Computed values

## AlLiRb2F6 (space group P-3m1), (11-20) surface, 8.8 Å thick film
sX-LDA results
electron affinity: 1.74 eV

## Ta2BaNaO6 (space group C2/m)
vdW-DF3-opt1 results
density of states within about 0.4 eV of the Fermi level: 0.172 states/eV per atom

## Bi5SbTe8S (space group Cm)
r²SCAN+D3(BJ) results
mean distance from Te to its 3 nearest neighbours: 3.111 Å
mean distance from S to its 3 nearest neighbours: 2.769 Å

## CuAg4 (space group C2/m), neutral vacant Ag site, in the copper-rich limit, using a cell of 30 atoms
HSE results
remark: doubtful: it includes the strain energy of another functional's geometry
formation energy: 0.82 eV

## CaMg2PBi (space group P3m1), neutral Mg on the Ca site, 45-site supercell, all Δμ = 0 relative to the elemental phases
HSE results
remark: doubtful: it includes the strain energy of another functional's geometry
formation energy: 1.92 eV

## Ga4Co3Mn (space group P4/mmm), (110) surface, 5.9 Å thick film
HSE results
density of states within about 0.2 eV of the Fermi level: 0.171 states/eV per atom
largest spin moment on one atom: 4.125 μB

## Sn3TaSSe7 (space group Pm), free-standing 2D crystal, thickness of 2 layers
r²SCAN results
work function: 5.36 eV

## AlV4MgC2 (space group P-6m2)
r²SCAN+rVV10+SOC results
density of states within about 0.4 eV of the Fermi level: 0.614 states/eV per atom

## GaAlZn2Mg12 (space group P4/mmm)
HSE results
density of states within about 0.4 eV of the Fermi level: 0.313 states/eV per atom

## Bi2AsTe (space group R-3m)
GGA-PBEsol results
lowest optical phonon at the zone centre (negative if imaginary): 53.39 cm⁻¹

## RhOsLa2Si4 (space group Pm)
GGA-PBEsol results
volume: 18.6 Å³ per atom

## ZnSr2Ba2, film with its surfaces parallel to the (001) planes, ca. 13 Å thick, in the ordered crystal's own setting
HSE results
calculated band gap: 0.00 eV

## Sn2Mn3 (space group R-3m), (10-11) surface, 4.5 Å thick film
r²SCAN results
remark: not the ground state; doubtful
work function: 4.31 eV

## BiNiGd (space group F-43m), neutral Ni interstitial, 24-site supercell, all Δμ = 0 relative to the elemental phases
SOGGA results
remark: doubtful: it includes the strain energy of another functional's geometry
formation energy: 1.16 eV

## Pd7Fe (space group Fm-3m)
GGA-PBEsol results
density of states within about 0.4 eV of the Fermi level: 1.243 states/eV per atom
spin polarisation near the Fermi level: -32.12 %
largest spin moment on one atom: 3.311 μB

## La3Bi2S (space group P-3m1), (11-20) surface, 6.7 Å film
r²SCAN results
mean distance to the nearest neighbour: 3.076 Å
distance between the film's outermost nuclei: 5.006 Å
shortest distance between two atoms: 2.865 Å

## Co3V (space group Pm-3m), Ru replacing vanadium, 1 in every 8 substituted
r²SCAN results
substitution energy: 1.99 eV

## InClBr2 (space group P1), I replacing Cl (site 2 of 2), 1 in every 8 substituted
LDA results
remark: doubtful: it includes the strain energy of another functional's geometry
substitution energy: 0.65 eV

## PtFeSc2, film with its surfaces parallel to the (110) planes, ca. 11 Å thick
HSE results
calculated band gap: 0.00 eV

## Pd2ZrSi2 (space group Cmc2_1), (010) surface, 16.8 Å thick film
r²SCAN+D3(BJ)-ATM+SOC results
density of states within about 0.2 eV of the Fermi level: 0.458 states/eV per atom

## Ta2MnS4Se2 (space group P3m1)
r²SCAN+rVV10 results
remark: not the ground state
lattice constant a: 3.352 Å
lattice constant c: 18.97 Å

## ZnBeS2 (space group Pna2_1)
GGA-PBEsol results
electron effective mass: 0.45 electron masses

## Sn4PdRhCa2 (space group Amm2), neutral Sn on the Pd site, 32-atom simulation cell
r²SCAN results
density of states within about 0.4 eV of the Fermi level: 0.360 states/eV per atom

## GaOsNbMg (space group F-43m)
GGA-PBEsol results
remark: without LO-TO splitting
highest zone-center phonon: 332 cm⁻¹